DFT results

Task: estimate the N12 result for a Cu-on-Zn substitution in BaIrZnIn (space group R3m, no. 160) (1 in every 8 substituted).
Answer: density of states within about 0.4 eV of the Fermi energy 0.589 states/eV per atom

Q: What does PBEsol give for a neutral Cu-on-Ti antisite in Ti3Cu4Ge2 (space group P31m) (27-atom cell, from the pure elements)?
A: The ΔEf is 1.9 eV.

Q: What does vdW-DF-cx give for a Bi-on-Ti substitution in Ag4TiTe4 (space group I-42m, no. 121) (1 in every 4 substituted) (remark: doubtful: it includes the strain energy of another functional's geometry)?
A: The substitution energy is 2.8 eV.

Q: What does WC give for La2Ir2Al3 (space group C2/m, no. 12)?
A: The calculated Eg is 0.0 eV.